crystal  symmetry  theory  result
triclinic Cu$_{6}$AuAl$_{2}$  P$\bar{1}$  r2SCAN meta-GGA  bulk resistivity times mean free path along the axis where the product is largest 9.45 ×10⁻¹⁶ Ω m²
Ti2NbAu  P4/mmm  r2SCAN meta-GGA  bulk resistivity times mean free path along the axis where the product is largest 12.5 ×10⁻¹⁶ Ω m²
triclinic Nb$_{3}$S$_{5}$  P1  r2SCAN meta-GGA  bulk resistivity times mean free path along the axis where the product is largest 605 ×10⁻¹⁶ Ω m²
orthorhombic HfRhPtCu  Pmmm  r2SCAN meta-GGA  bulk resistivity times mean free path along the axis where the product is largest 39.7 ×10⁻¹⁶ Ω m²
rhombohedral La$_{7}$NBr$_{12}$  R$\bar{3}$  r2SCAN+rVV10  bulk resistivity times mean free path along the axis where the product is largest 217 ×10⁻¹⁶ Ω m²; spin polarization of the current -88 %
Mg5Ag2Ga12  C2/m  r2SCAN meta-GGA  bulk resistivity times mean free path along the axis where the product is largest 19.1 ×10⁻¹⁶ Ω m²
tetragonal MnFe$_{2}$NiN  P4/mmm  r2SCAN meta-GGA  bulk resistivity times mean free path along the axis where the product is largest 16.6 ×10⁻¹⁶ Ω m²; spin polarization of the current 31 %
monoclinic Sc$_{2}$Hf$_{4}$Ga$_{3}$N$_{3}$  C2/c  r2SCAN meta-GGA  bulk resistivity times mean free path along the axis where the product is largest 49.2 ×10⁻¹⁶ Ω m²